Calculated properties

Mo2CuRuNi2Ga2 [C222] was studied in PET-OMat-S (machine-learned potential), where its bulk modulus B0 equals 188 GPa.
Within PET-MAD-S 1.6 (machine-learned potential), MgZrIrAl [F-43m] is found to have a bulk modulus B0 of 133 GPa.
Ni2SnGe3 [Pn-3m] was studied in GGA-PBEsol, where its bulk modulus B0 equals 115 GPa.
Hf5Ru3 [P4/mmm] was studied in MACE-MPA-0 (machine-learned potential), where its bulk modulus B0 equals 171 GPa.